First-principles data

| formula | symmetry | method | result |
|---|---|---|---|
| RhFeSrP2 | I-4m2, tetragonal | r2SCAN | average Bader charge of Sr 1.45 e; average Bader charge of Fe 0.51 e; average Bader charge of Rh -0.38 e; average Bader charge of P -0.79 e |
| Sc6As2Te3S | C2/m, monoclinic | r2SCAN | average Bader charge of Sc 1.59 e; average Bader charge of As -1.90 e; average Bader charge of Te -1.33 e; average Bader charge of S -1.76 e |
| BaSiN2 | Pnma | r2SCAN | average Bader charge of Ba 1.41 e; average Bader charge of Si 3.19 e; average Bader charge of N -2.30 e |
| Sn2InPt2 | P63/mmc, hexagonal | r2SCAN | average Bader charge of Pt -1.16 e; average Bader charge of In 0.79 e; average Bader charge of Sn 0.76 e |
| LaZnB5O10 | P21/c | r2SCAN | average Bader charge of La 2.28 e; average Bader charge of Zn 1.43 e; average Bader charge of B 2.43 e; average Bader charge of O -1.59 e |
| stannite InZn2CuS4 | - | r2SCAN | average Bader charge of Cu 0.53 e; average Bader charge of Zn 0.95 e; average Bader charge of In 1.33 e; average Bader charge of S -0.94 e |
| KUO11N3 | C2/c, monoclinic | r2SCAN | average Bader charge of K 0.92 e; average Bader charge of U 3.05 e; average Bader charge of N 0.89 e; average Bader charge of O -0.60 e |
| NiMn5S8 | F-43m | r2SCAN | average Bader charge of Ni 0.68 e; average Bader charge of Mn 1.31 e; average Bader charge of S -0.90 e |
| Ac2In(SH)S4 | Cmc21 | r2SCAN | average Bader charge of In 1.40 e; average Bader charge of Ac 2.10 e; average Bader charge of H 0.02 e; average Bader charge of S -1.13 e |
| CaBe2(PO4)2 | P21/c | r2SCAN | average Bader charge of Ca 1.70 e; average Bader charge of Be 1.77 e; average Bader charge of P 3.90 e; average Bader charge of O -1.63 e |
| C10H14B2Cl4MnN2O4 | P-1, triclinic | r2SCAN+rVV10 | average Bader charge of N -1.36 e; average Bader charge of H 0.34 e; average Bader charge of Mn 1.44 e; average Bader charge of B 2.31 e; average Bader charge of C 0.07 e; average Bader charge of O -1.45 e |
| ZnSrAs2O7 | P21/c, monoclinic | r2SCAN | average Bader charge of Sr 1.71 e; average Bader charge of Zn 1.40 e; average Bader charge of As 2.82 e; average Bader charge of O -1.25 e |
| InZn2Ag | Cm, monoclinic | r2SCAN | average Bader charge of Ag -0.34 e; average Bader charge of Zn 0.08 e; average Bader charge of In 0.18 e |
| V3P4O16 | P21/c, monoclinic | r2SCAN+U | average Bader charge of V 2.33 e; average Bader charge of P 3.91 e; average Bader charge of O -1.41 e |
| CrLi2NaCl6 | C2/c, monoclinic | r2SCAN+U | average Bader charge of Na 0.88 e; average Bader charge of Li 0.91 e; average Bader charge of Cr 1.69 e; average Bader charge of Cl -0.73 e |
| Ga2Rh2MgLa | P-3m1, trigonal | r2SCAN | average Bader charge of La 1.54 e; average Bader charge of Mg 1.59 e; average Bader charge of Rh -1.38 e; average Bader charge of Ga -0.18 e |
| SnZn2Y2 | P4/mbm, tetragonal | r2SCAN | average Bader charge of Y 1.54 e; average Bader charge of Zn -1.02 e; average Bader charge of Sn -1.03 e |
| SrFrAs | P4/nmm, tetragonal | r2SCAN+rVV10 | average Bader charge of Fr 0.66 e; average Bader charge of Sr 1.35 e; average Bader charge of As -2.01 e |
| Fr2NaSbCl6 | Fm-3m | r2SCAN+rVV10 | average Bader charge of Fr 0.89 e; average Bader charge of Na 0.88 e; average Bader charge of Sb 1.72 e; average Bader charge of Cl -0.73 e |
| AlPtRhTi | I-4m2, tetragonal | r2SCAN | average Bader charge of Ti 1.53 e; average Bader charge of Rh -1.32 e; average Bader charge of Pt -2.03 e; average Bader charge of Al 1.81 e |
| V2CaB6 | Immm, orthorhombic | r2SCAN | average Bader charge of Ca 1.35 e; average Bader charge of V 1.25 e; average Bader charge of B -0.64 e |
| V2InTl3Cl9 | C2/m, monoclinic | r2SCAN+U+rVV10 | average Bader charge of Tl 0.80 e; average Bader charge of In 0.87 e; average Bader charge of V 1.62 e; average Bader charge of Cl -0.72 e |
| Np2MgCs2S6 | C2/m, monoclinic | r2SCAN+rVV10 | average Bader charge of Cs 0.82 e; average Bader charge of Mg 1.71 e; average Bader charge of Np 2.06 e; average Bader charge of S -1.24 e |
| Ca4Bi2O | P21/m | r2SCAN+rVV10 | average Bader charge of Ca 1.41 e; average Bader charge of Bi -2.07 e; average Bader charge of O -1.49 e |
| Ru5CrTi6 | Immm, orthorhombic | r2SCAN | average Bader charge of Ti 1.38 e; average Bader charge of Cr -0.30 e; average Bader charge of Ru -1.59 e |
| Mn2TlCs3Cl8 | P-3m1, trigonal | r2SCAN+U+rVV10 | average Bader charge of Cs 0.89 e; average Bader charge of Tl 0.72 e; average Bader charge of Mn 1.40 e; average Bader charge of Cl -0.77 e |
| AuTa4SiC2 | P-6m2, hexagonal | r2SCAN | average Bader charge of Ta 1.55 e; average Bader charge of Au -1.17 e; average Bader charge of Si -0.98 e; average Bader charge of C -2.03 e |
| WCu3Se4 | P-43m, cubic | r2SCAN | average Bader charge of Cu 0.40 e; average Bader charge of W 1.17 e; average Bader charge of Se -0.59 e |
| K2NiF4-type CoLa2O4 | - | r2SCAN+U | average Bader charge of La 2.10 e; average Bader charge of Co 1.32 e; average Bader charge of O -1.38 e |
| Mg2Pb | Pnma | r2SCAN | average Bader charge of Mg 1.45 e; average Bader charge of Pb -2.89 e |
| BaPb | Cmcm | r2SCAN | average Bader charge of Ba 1.18 e; average Bader charge of Pb -1.18 e |
| SnCu4Ca2Ge3 | P-4m2, tetragonal | r2SCAN | average Bader charge of Ca 1.41 e; average Bader charge of Cu -0.30 e; average Bader charge of Sn 0.01 e; average Bader charge of Ge -0.54 e |